Simulation summary

formula & system & method & result \\
\hline
an isolated pair of neutral Mg and Cu atoms & lowest electronic state found, spin-unrestricted & scalar-relativistic r2SCAN & ⟨S²⟩ value at R = 1.6 Å 0.77; ⟨S²⟩ value at R = 1.8 Å 0.77; ⟨S²⟩ value at R = 2 Å 0.77; ⟨S²⟩ value at R = 2.2 Å 0.78 \\
single gas-phase pair of neutral Sb and Bi atoms & lowest-energy spin-unrestricted solution found & scalar-relativistic r2SCAN & ⟨S²⟩ value at R = 0.4 Å 6.01; ⟨S²⟩ value at R = 0.45 Å 2.01; ⟨S²⟩ value at R = 0.5 Å 0.00; ⟨S²⟩ value at R = 0.6 Å 6.01; ⟨S²⟩ value at R = 0.7 Å 2.01; ⟨S²⟩ value at R = 0.8 Å 6.01 \\
single gas-phase pair of neutral Ca and Se atoms & lowest-energy spin-unrestricted solution found & scalar-relativistic r2SCAN & ⟨S²⟩ value at R = 2 Å 0.00; ⟨S²⟩ value at R = 2.2 Å 0.00 \\
single gas-phase pair of neutral O and W atoms & lowest-energy spin-unrestricted solution found & scalar-relativistic r2SCAN & ⟨S²⟩ value at R = 0.2 Å 0.00; ⟨S²⟩ value at R = 0.25 Å 0.00; ⟨S²⟩ value at R = 0.3 Å 0.00; ⟨S²⟩ value at R = 0.35 Å 0.00; ⟨S²⟩ value at R = 0.4 Å 0.00; ⟨S²⟩ value at R = 0.45 Å 0.00 \\
pair of neutral Ag atoms in vacuum & lowest-energy spin-unrestricted solution found & scalar-relativistic r2SCAN & ⟨S²⟩ value at R = 0.35 Å 6.02; ⟨S²⟩ value at R = 0.4 Å 12.03; ⟨S²⟩ value at R = 0.45 Å 12.03; ⟨S²⟩ value at R = 0.5 Å 12.02; ⟨S²⟩ value at R = 0.6 Å 0.00; ⟨S²⟩ value at R = 0.7 Å 0.00 \\
single gas-phase pair of neutral K and Sn atoms & lowest-energy spin-unrestricted solution found & scalar-relativistic r2SCAN & ⟨S²⟩ value at R = 2 Å 0.76; ⟨S²⟩ value at R = 2.2 Å 3.75; ⟨S²⟩ value at R = 2.4 Å 3.75; ⟨S²⟩ value at R = 2.6 Å 3.75; ⟨S²⟩ value at R = 2.8 Å 3.75 \\
single gas-phase pair of neutral Mg and Rb atoms & lowest-energy spin-unrestricted solution found & scalar-relativistic r2SCAN & ⟨S²⟩ value at R = 1.8 Å 0.79; ⟨S²⟩ value at R = 2 Å 0.79; ⟨S²⟩ value at R = 2.2 Å 0.78; ⟨S²⟩ value at R = 2.4 Å 0.78; ⟨S²⟩ value at R = 2.6 Å 0.78; ⟨S²⟩ value at R = 2.8 Å 0.77 \\
single gas-phase pair of neutral Ar and Xe atoms & lowest-energy spin-unrestricted solution found & scalar-relativistic r2SCAN & ⟨S²⟩ value at R = 0.6 Å 2.01; ⟨S²⟩ value at R = 0.7 Å 2.01; ⟨S²⟩ value at R = 0.8 Å 2.01; ⟨S²⟩ value at R = 0.9 Å 2.00; ⟨S²⟩ value at R = 1 Å 2.00; ⟨S²⟩ value at R = 1.1 Å 2.01 \\
single gas-phase pair of neutral Br and Lu atoms & lowest-energy spin-unrestricted solution found & scalar-relativistic r2SCAN & ⟨S²⟩ value at R = 0.8 Å 0.00; ⟨S²⟩ value at R = 0.9 Å 2.00; ⟨S²⟩ value at R = 1 Å 1.01; ⟨S²⟩ value at R = 1.1 Å 2.21; ⟨S²⟩ value at R = 1.2 Å 2.55; ⟨S²⟩ value at R = 1.3 Å 2.01 \\
single gas-phase pair of neutral Si and Hg atoms & lowest-energy spin-unrestricted solution found & scalar-relativistic r2SCAN & ⟨S²⟩ value at R = 0.25 Å 0.00; ⟨S²⟩ value at R = 0.3 Å 0.00; ⟨S²⟩ value at R = 0.35 Å 0.00; ⟨S²⟩ value at R = 0.4 Å 0.00; ⟨S²⟩ value at R = 0.45 Å 0.00; ⟨S²⟩ value at R = 0.5 Å 0.00 \\
an isolated pair of neutral H and Si atoms & lowest electronic state found, spin-unrestricted & scalar-relativistic r2SCAN & ⟨S²⟩ value at R = 1.2 Å 0.76 \\
single gas-phase pair of neutral Ne and Ir atoms & lowest-energy spin-unrestricted solution found & scalar-relativistic r2SCAN & ⟨S²⟩ value at R = 0.6 Å 0.77; ⟨S²⟩ value at R = 0.7 Å 0.77; ⟨S²⟩ value at R = 0.8 Å 0.93; ⟨S²⟩ value at R = 0.9 Å 1.05; ⟨S²⟩ value at R = 1 Å 0.79; ⟨S²⟩ value at R = 1.1 Å 0.76 \\
an isolated pair of neutral Mg and Cr atoms & lowest electronic state found, spin-unrestricted & scalar-relativistic r2SCAN & ⟨S²⟩ value at R = 0.45 Å 2.02; ⟨S²⟩ value at R = 0.5 Å 2.03; ⟨S²⟩ value at R = 0.6 Å 2.02; ⟨S²⟩ value at R = 0.7 Å 2.02; ⟨S²⟩ value at R = 0.8 Å 2.02; ⟨S²⟩ value at R = 0.9 Å 2.02 \\
single gas-phase pair of neutral Ru and Sb atoms & lowest-energy spin-unrestricted solution found & scalar-relativistic r2SCAN & ⟨S²⟩ value at R = 1.4 Å 0.76; ⟨S²⟩ value at R = 1.5 Å 0.75; ⟨S²⟩ value at R = 1.6 Å 0.76; ⟨S²⟩ value at R = 1.8 Å 0.78; ⟨S²⟩ value at R = 2 Å 0.87; ⟨S²⟩ value at R = 2.2 Å 1.23 \\
an isolated pair of neutral O and Mg atoms & lowest electronic state found, spin-unrestricted & scalar-relativistic r2SCAN & ⟨S²⟩ value at R = 1.3 Å 0.46; ⟨S²⟩ value at R = 1.4 Å 0.40; ⟨S²⟩ value at R = 1.5 Å 0.39 \\
an isolated pair of neutral As and Ta atoms & lowest electronic state found, spin-unrestricted & scalar-relativistic r2SCAN & ⟨S²⟩ value at R = 1.4 Å 6.02; ⟨S²⟩ value at R = 1.5 Å 6.02; ⟨S²⟩ value at R = 1.6 Å 0.88; ⟨S²⟩ value at R = 1.8 Å 0.85; ⟨S²⟩ value at R = 2 Å 0.87; ⟨S²⟩ value at R = 2.2 Å 2.07 \\
single gas-phase pair of neutral Ar and Hg atoms & lowest-energy spin-unrestricted solution found & scalar-relativistic r2SCAN & ⟨S²⟩ value at R = 3.5 Å 0.00 \\
an isolated pair of neutral Ne and Pb atoms & lowest electronic state found, spin-unrestricted & scalar-relativistic r2SCAN & ⟨S²⟩ value at R = 0.6 Å 0.00; ⟨S²⟩ value at R = 0.7 Å 0.00; ⟨S²⟩ value at R = 0.8 Å 0.00; ⟨S²⟩ value at R = 0.9 Å 2.01; ⟨S²⟩ value at R = 1 Å 2.01; ⟨S²⟩ value at R = 1.1 Å 2.01 \\
single gas-phase pair of neutral Pd and Lu atoms & lowest-energy spin-unrestricted solution found & scalar-relativistic r2SCAN & ⟨S²⟩ value at R = 1.4 Å 0.76; ⟨S²⟩ value at R = 1.5 Å 0.76; ⟨S²⟩ value at R = 1.6 Å 0.76; ⟨S²⟩ value at R = 1.8 Å 0.77; ⟨S²⟩ value at R = 2 Å 0.77; ⟨S²⟩ value at R = 2.2 Å 0.77 \\
single gas-phase pair of neutral Cl and Pd atoms & lowest-energy spin-unrestricted solution found & scalar-relativistic r2SCAN & ⟨S²⟩ value at R = 1.2 Å 0.75; ⟨S²⟩ value at R = 1.3 Å 0.76; ⟨S²⟩ value at R = 1.4 Å 0.76; ⟨S²⟩ value at R = 1.5 Å 0.76; ⟨S²⟩ value at R = 1.6 Å 0.76; ⟨S²⟩ value at R = 1.8 Å 0.75 \\
single gas-phase pair of neutral H and Na atoms & lowest-energy spin-unrestricted solution found & scalar-relativistic r2SCAN & ⟨S²⟩ value at R = 0.05 Å 0.00; ⟨S²⟩ value at R = 0.07 Å 0.00; ⟨S²⟩ value at R = 0.1 Å 0.00; ⟨S²⟩ value at R = 0.125 Å 0.00; ⟨S²⟩ value at R = 0.15 Å 0.00; ⟨S²⟩ value at R = 0.2 Å 0.00 \\
single gas-phase pair of neutral Re and Hg atoms & lowest-energy spin-unrestricted solution found & scalar-relativistic r2SCAN & ⟨S²⟩ value at R = 1.6 Å 3.77; ⟨S²⟩ value at R = 1.8 Å 3.95; ⟨S²⟩ value at R = 2 Å 8.86; ⟨S²⟩ value at R = 2.2 Å 8.79; ⟨S²⟩ value at R = 2.4 Å 8.79; ⟨S²⟩ value at R = 2.6 Å 8.79 \\
an isolated pair of neutral Cu and Ba atoms & lowest electronic state found, spin-unrestricted & scalar-relativistic r2SCAN & ⟨S²⟩ value at R = 1.3 Å 0.77; ⟨S²⟩ value at R = 1.4 Å 0.77; ⟨S²⟩ value at R = 1.5 Å 0.77; ⟨S²⟩ value at R = 1.6 Å 0.77; ⟨S²⟩ value at R = 1.8 Å 0.77; ⟨S²⟩ value at R = 2 Å 0.77 \\
single gas-phase pair of neutral Ti and Pd atoms & lowest-energy spin-unrestricted solution found & scalar-relativistic r2SCAN & ⟨S²⟩ value at R = 1.2 Å 2.04; ⟨S²⟩ value at R = 1.3 Å 2.01; ⟨S²⟩ value at R = 1.4 Å 2.01; ⟨S²⟩ value at R = 1.5 Å 2.01; ⟨S²⟩ value at R = 1.6 Å 2.01; ⟨S²⟩ value at R = 1.8 Å 2.02 \\